First-principles data

formula	case	functional	remark	EB(O 1s) (adsorbate-free surface E_vac = 0, calibrated to one experimental line) [eV]	O 1s BE shift from the substrate signal [eV]
pristine monoclinic HfO2(001)	surface O atom (bonded to 2 Hf, and to B of the adsorbate; level with the adsorbate-free surface's top heavy atom) beside intact adsorbed BCl3, coverage = 0.95/nm2	HSE06 ΔSCF on r2SCAN+rVV10 geometries	its lab check passed, but had no case like this; the surface is metastable, as it has a lower form; at best metastable, as a reacted form is lower; a bond of the surface opens	537.23	1.19